anatase TiO2 with 1 Y for Ti and 1 interstitial Li in 16 formula units, lowest arrangement found, stress-free | DFT (PBEsol) (remark: the same calculation in r2SCAN+rVV10 missed its lab check; the rutile cell can't hold a distortion that may lower it; these methods wrongly put other TiO2 phases below rutile) | energy relative to the rutile phase: -70.3 meV per formula unit
anatase TiO2 with 4 P_Ti + 1 Ti vacancy per 12 f.u., most stable of the configurations tested, unstressed | HSE06 on r2SCAN+rVV10 geometries (remark: the same calculation in r2SCAN+rVV10 missed its lab check; the rutile cell is partly reconstructed; the anatase cell is partly reconstructed; these methods wrongly put other TiO2 phases below rutile) | energy relative to the rutile phase: 88.6 meV per formula unit